[evGW0@r2SCAN] cesium hexafluoroiodate(V) (CsIF6) (R-3), -2% biaxial strain in the (10-10) plane: computed electronic band gap = 7.32 eV
[DFT-HSE06] barium zirconium oxide (BaZrO3) (R-3c): computed electronic band gap = 4.75 eV; vs experiment: BaZrO3 (cubic perovskite, Pm-3m): band gap = 5.3 eV